Simulation summary

When the point defect In_B in BN (boron nitride) [F4̄3m] (substituted fraction x = 1/27) is calculated with HSE06, the substitution energy is 10.7 eV. We ran r²SCAN+SOC on the point defect Al_Ge (site 3 of 3) in Ge₃Si [Pmma] (substituted fraction x = 1/24) (remark: doubtful: it includes the strain energy of another functional's geometry) and found that its substitution energy is 0.5 eV. We ran PBEsol on vanadium on the Hf site in Hf₂Co₆B [P4/mmm] (substituted fraction x = 1/8) and found that its substitution energy is 0.9 eV. When the point defect Cd_In in InGa₅S₆ [P3m1] (substituted fraction x = 1/4) is calculated with HSE06+D3(BJ) (remark: doubtful: it includes the strain energy of another functional's geometry), the substitution energy is 1.5 eV.